First-principles data

| Formula | Space group | Theory | Remark | Lowest plasmon energy ħω_p (highest-conductivity or averaged polarization) [eV] |
|---|---|---|---|---|
| Ca6MgNiPt | Immm | r²SCAN, for the best-conducting or the mean polarisation | above a zero of ε1 at 5.47 eV that is too damped to count | 9.45 |